compound & symmetry & functional & states at the Fermi level [per eV per atom] \\
\hline
Ag1 La1 Si2 & Cmcm & r2SCAN meta-GGA & 0.26 \\
Ti2 Zn3 & I4/mmm & r2SCAN meta-GGA & 0.37 \\
Co3 Hf1 Si2 & P6/mmm & r2SCAN meta-GGA & 0.42 \\
O10 Pa4 V1 & R3̄m & r2SCAN meta-GGA & 0.60 \\
Ag2 Ba1 Cl8 Sb1 & P1̄ & r²SCAN+rVV10 & 0.28 \\
Nb1 Rh1 Ta1 Ti1 & F4̄3m & r2SCAN meta-GGA & 0.95 \\
Ca2TiIr3 & P63/mmc & r2SCAN meta-GGA & 0.78 \\
Si1 Zr3 & P4₂/n & r2SCAN meta-GGA & 1.02 \\
ScAuAl & P-62m & r2SCAN meta-GGA & 0.40 \\
Bi2 Mg1 Rh2 & Pmmn & r2SCAN meta-GGA & 0.45 \\
Ca1 Mg11 Rh1 & C2/m & r2SCAN meta-GGA & 0.49 \\
Cr13 Mn2 S20 & P1̄ & r2SCAN meta-GGA & 0.12 \\